First-principles data

At the r2SCAN+rVV10 level, HoCeCs2Se4 (P-3m1, #164) shows a basal-plane hole effective mass of 24 m₀.

At the DFT-r2SCAN level, BaCa2Zn2 (P21/m) shows an average volume per atom of 33.6 Å^3/atom.

According to DFT-r2SCAN, AuLiRb2H4 (Fddd, #70) has an E_form of -0.29 eV/atom.

At the r2SCAN+rVV10 level, SbSe2 (P-3m1, #164) shows a ħω_p (intraband, unscreened) of 3.77 eV, a lowest of the three principal unscreened plasma energies of 2.96 eV, a ħω of the lowest plasmon of 0.99 eV, an onset of interband transitions of 1.06 eV, an energy width of the transparent range above the plasmon of 0.07 eV and an absorptance averaged over the solar spectrum in the opaque limit of 62 %.

At the DFT-r2SCAN level, LaScP2O8 (P-3m1, #164) shows a La 5d orbital occupancy per atom of 1.0, a centroid of the occupied La 5d PDOS (E_VBM = 0) of -2.91 eV, a La 4f orbital occupancy per atom of 0.2, a centroid of the occupied La 4f PDOS (E_VBM = 0) of -1.77 eV, a Sc 3d orbital occupancy per atom of 1.1 and a centroid of the occupied Sc 3d PDOS (E_VBM = 0) of -3.86 eV.

According to DFT-r2SCAN, GaTlSb2O8 (Cmmm, #65) has an electron density-of-states effective mass of 0.20 m₀, an electron effective density of states (Nc) at 300 K of 2.3e+18 cm⁻³, a spacing of the two lowest CBs of 3.99 eV, a hole mass of 2.0 m₀, a density-of-states mass m_d* for holes of 2.0 m₀ and a valence-band effective DOS at 300 K of 7e+19 cm⁻³.

According to DFT-r2SCAN, ZnRhZr (P-62m, #189) has an imaginary dielectric function ε_2 (interband only) at 3 eV of 17 and an imaginary dielectric function ε_2 (interband only) at 5 eV of 9.2.

According to r2SCAN+rVV10, Mn2NiTe2 (Ibam, #72) has a Ni-site V_zz of -0.34 ×10²¹ V/m², a Ni-site field-gradient asymmetry parameter of 0.43, a Ni quadrupolar coupling magnitude of 1.33 MHz, a highest nuclear quadrupole resonance frequency of nickel of 0.685 MHz, a Mn-site V_zz of 4.04 ×10²¹ V/m² and a Mn-site field-gradient asymmetry parameter of 0.72.